Ag3SbCl8 (C222)
functional: r2SCAN+rVV10
calculated lowest direct energy gap with spin–orbit effects: 0.55 eV

CsSbTeO₆ (Imma, orthorhombic)
functional: r2SCAN meta-GGA
calculated lowest direct energy gap with spin–orbit effects: 2.00 eV

K2TlVSe4 (I-42m)
functional: r2SCAN+rVV10
calculated lowest direct energy gap with spin–orbit effects: 1.40 eV

IrSb₂ (P2₁/c, monoclinic)
functional: r2SCAN meta-GGA
calculated lowest direct energy gap with spin–orbit effects: 0.85 eV

BiWSbO6 (C2)
functional: r2SCAN meta-GGA
calculated lowest direct energy gap with spin–orbit effects: 2.47 eV

BaMgSn (Pnma, orthorhombic)
functional: r2SCAN meta-GGA
calculated lowest direct energy gap with spin–orbit effects: 0.17 eV

Cd₂Sb₃I (C2/c, monoclinic)
functional: r2SCAN+rVV10
calculated lowest direct energy gap with spin–orbit effects: 1.31 eV

Na₂Pb(SeO₄)₂ (R-3m, rhombohedral)
functional: r2SCAN meta-GGA
calculated lowest direct energy gap with spin–orbit effects: 4.45 eV

GaGeI (Cmcm)
functional: r2SCAN+rVV10
calculated lowest direct energy gap with spin–orbit effects: 0.52 eV

skutterudite IrSb₃
functional: r2SCAN meta-GGA
calculated lowest direct energy gap with spin–orbit effects: 0.37 eV

Ce2TiWN6 (P21/c)
functional: r2SCAN meta-GGA
calculated lowest direct energy gap with spin–orbit effects: 0.19 eV

Li4HgCl6 (Cm)
functional: r2SCAN+rVV10
calculated lowest direct energy gap with spin–orbit effects: 2.94 eV